Calculated properties

vdW-DF-C09 predicts that a neutral Ti vacancy in TiTa3Al2C2 [P3m1] (32-atom cell, from the pure elements) (remark: doubtful: it includes the strain energy of another functional's geometry) has an E_f of 5.15 eV.
GGA-PBEsol gives CoCuAl(110) [F-43m] (7.7 Å film) a net magnetic moment μ of 0.48 μ_B/atom.
GGA-PBE predicts that a neutral arsenic-site vacancy in Al2AsSb [P-4m2] (32-atom cell) (remark: doubtful) has a total spin magnetic moment of the cell of 0.251 Bohr magnetons and a maximum local spin moment of 0.028 Bohr magnetons.
r²SCAN predicts that Cd3Se2S [Cc] has a ΔEf of -0.78 eV/atom.
LDA gives Zr2SnGeO8 [Immm] a density ρ of 6.006 g/cm³, an average nearest-neighbor distance of 1.962 angstrom, a length of lattice vector a of 6.244 angstrom, a lattice parameter b of 6.637 angstrom, a length of lattice vector c of 6.695 angstrom and an average distance from Sn to its 6 nearest neighbors of 2.065 angstrom.
MACE-MPA-0+D3(BJ) (machine-learned potential) gives Y3NbO7 [Cmcm] a ΔEf of -3.52 eV/atom.
LDA predicts that a substitutional magnesium impurity at the antimony site (site 2 of 3) in a sheet of BiSb3S3Te3 (1 in 6) (remark: doubtful) has a work function of 5.66 eV.
MACE-MPA-0 (machine-learned potential) predicts that Hf2CO [R-3m] has a bulk modulus B of 213 GPa.
HSE06@PBE predicts that monoclinic InNbO4(001) (7.8 Å film) has an E_vac − E_VBM of 7.81 eV.
PET-OMAD-S (machine-learned potential) gives a neutral niobium-on-tungsten antisite in TiNbW2Al12 [I4/mmm] (32-atom cell, from the pure elements) an E_f of -1.10 eV.
r2SCAN+D4 gives an atomically thin sheet of In2S3 [R-3m] (1 layer) an E_vac − E_VBM of 7.21 eV.
r²SCAN predicts that GeTi3O8 [C2/m] has a length of lattice vector a of 9.092 angstrom, a lattice parameter b of 5.881 angstrom and a length of lattice vector c of 4.551 angstrom.
HSE06 predicts that a slab model of the (111) surface of Cs2GeCl6 (about 11 Å thick, with Cu for the outermost Cs) has an electron affinity χ of 6.28 eV.
GGA-PBEsol gives a neutral tungsten-on-zirconium antisite in Zr3W2Si3 [P63/mcm] (32-atom cell) a density of states N(E) averaged over approximately EF ± 0.4 eV of 0.580 states/eV per atom.
MACE-MPA-0 (machine-learned potential) predicts that TiTaNbC3 [I4mm] has a shear modulus (VRH average) of 208.3 GPa, a VRH-averaged elastic modulus E of 514.4 GPa, an elastic stiffness coefficient c11 of 591.6 GPa, an elastic stiffness coefficient c12 of 235.4 GPa, an elastic stiffness coefficient c13 of 146.3 GPa and an elastic stiffness coefficient c33 of 668.3 GPa.
r²SCAN gives CoAgCu2Al6 [P3m1] a density of states N(E) averaged over approximately EF ± 0.4 eV of 0.206 states/eV per atom.